Computed values

When RaPb5S6 (space group C2/m) is calculated with r2SCAN+rVV10, the CBM effective mass is 0.26 mₑ.
We ran r2SCAN+rVV10 on RbCaAs (space group P4/nmm) and found that its CBM effective mass is 0.27 mₑ.
We ran DFT (r2SCAN) on Na2BiAcF8 (space group Pmmm) and found that its CBM effective mass is 0.99 mₑ.
We ran r2SCAN+rVV10 on FeIn2TeSe3 (space group P1) and found that its CBM effective mass is 2.20 mₑ.
We ran r2SCAN+rVV10 on KAg2NpBr8 (space group P-1) and found that its CBM effective mass is 0.68 mₑ.
When BaSnTeO6 (space group P-31c) is calculated with DFT (r2SCAN), the CBM effective mass is 0.47 mₑ.
We ran r2SCAN+rVV10 on SnSeS (space group C2/m) and found that its CBM effective mass is 0.37 mₑ.
When RbBa2Ni2F11 (space group I4/mmm) is calculated with r2SCAN+U, the CBM effective mass is 7.00 mₑ.
When CsYIn2Br6 (space group R3) is calculated with r2SCAN+rVV10, the CBM effective mass is 1.20 mₑ.
When K2NbBr6 (space group I4/mmm) is calculated with r2SCAN+rVV10, the CBM effective mass is 1.40 mₑ.
We ran r2SCAN+rVV10 on C17H15NO3 (space group P-1) and found that its CBM effective mass is 4.60 mₑ.
When MgIn2VF6 (space group Fm-3m) is calculated with r2SCAN+U, the CBM effective mass is 0.42 mₑ.